First-principles data

[SevenNet-0 (machine-learned potential)] ordered InP0.5As0.5 [P3m1, #156], -1.2% biaxial strain in the (0001) plane (remark: without LO-TO splitting): highest-frequency Γ mode without LO–TO splitting = 308 cm⁻¹